Calculations on the bimolecular gas-phase exchange WHBr₄ + BH₃ → WH₂Br₃ + BH₂Br with PW6B95-D3(BJ)//ωB97X-D3(BJ) (remark: not checked against measurements; strong spin-orbit coupling is left out) yield a reaction enthalpy at 298 K of -0.7 kJ/mol. With PW6B95-D3(BJ)//ωB97X-D3(BJ), we obtain for the bimolecular gas-phase exchange Ti(CH₃)Cl₃ + BCl₃ → TiCl₄ + BCl₂CH₃ (remark: not checked against measurements) a reaction enthalpy at 298 K of -95.7 kJ/mol. Calculations on the gas-phase abstraction Cu(P(CH3)3)(acac) + CH3 → Cu(P(CH2)(CH3)2)(acac) + CH4 (acac: acetylacetonate) with r2SCAN-D4//ωB97X-D3(BJ) (remark: the same calculation in ωB97M-V missed its lab check on transition metals' reaction enthalpies) yield a reaction enthalpy at 298 K of -32.3 kJ/mol. With ωB97M-V//ωB97X-D3(BJ), we obtain for the gas-phase insertion Ti(N(CH3)2)2Cl2 + SiF2 → Ti(N(CH3)2)2(SiClF2)Cl (remark: this method missed its lab check on transition metals' reaction enthalpies) a reaction enthalpy at 298 K of -68.2 kJ/mol, a Gibbs energy of reaction at 100 °C and 1 bar of -1.2 kJ/mol, a Gibbs energy of reaction at 200 °C and 1 bar of 17.6 kJ/mol, a Gibbs energy of reaction at 300 °C and 1 bar of 36.4 kJ/mol and a Gibbs energy of reaction at 400 °C and 1 bar of 55.2 kJ/mol. Calculations on the gas-phase protolysis Sn(CH3)2Cl2 + HCl → Sn(CH3)Cl3 + CH4 with PW6B95-D3(BJ)//ωB97X-D3(BJ) yield a reaction enthalpy at 298 K of -95.8 kJ/mol. Calculations on the gas-phase protolysis SiI(OCH3)3 + HI → SiI2(OCH3)2 + CH3OH with CCSD(T)//ωB97X-D3(BJ) yield a reaction enthalpy at 298 K of 43.3 kJ/mol. With PBE0-D3(BJ)//ωB97X-D3(BJ), we obtain for the gas-phase proton-transfer reaction MoO₂(OH)Br + H₂O → MoO₂(OH)₂ + HBr (remark: the same calculation in ωB97M-V missed its lab check on transition metals' reaction enthalpies) a reaction enthalpy at 298 K of 32.5 kJ/mol. With PW6B95-D3(BJ)//ωB97X-D3(BJ), we obtain for the gas-phase ligand exchange SiF4 + SiH(CH3)3 → SiHF3 + SiF(CH3)3 (remark: not checked against measurements) a reaction enthalpy at 298 K of -11.8 kJ/mol. Calculations on the gas-phase reaction Ir(cod)Cp + N₂H₄ → Ir(NH₂NH)(cod) + CpH (cod: 1,5-cyclooctadiene) with ωB97M-V//ωB97X-D3(BJ) (remark: this method missed its lab check on transition metals' reaction enthalpies) yield a reaction enthalpy at 298 K of 149.6 kJ/mol, a Gibbs energy of reaction at 100 °C and 1 bar of 145.1 kJ/mol, a Gibbs energy of reaction at 200 °C and 1 bar of 143.6 kJ/mol, a Gibbs energy of reaction at 300 °C and 1 bar of 142.1 kJ/mol and a Gibbs energy of reaction at 400 °C and 1 bar of 140.5 kJ/mol. Calculations on the gas-phase proton-transfer reaction Mo(NH₂)₂F₄ + NH₃ → Mo(NH₂)₃F₃ + HF with PW6B95-D3(BJ)//ωB97X-D3(BJ) (remark: the same calculation in ωB97M-V missed its lab check on transition metals' reaction enthalpies) yield a reaction enthalpy at 298 K of 31.0 kJ/mol. With rev-vdW-DF2//PBE0-D3(BJ), we obtain for the gas-phase reaction CH2CNCCH → CH2CN + CHC (remark: not checked against measurements) a reaction enthalpy at 298 K of 385.9 kJ/mol. With r2SCAN-D4//ωB97X-D3(BJ), we obtain for the gas-phase protolysis ScBr3 + CH3CH(CH3)OH → Sc(CH3CH(CH3)O)Br2 + HBr (remark: the same calculation in ωB97M-V missed its lab check on transition metals' reaction enthalpies) a reaction enthalpy at 298 K of 6.1 kJ/mol.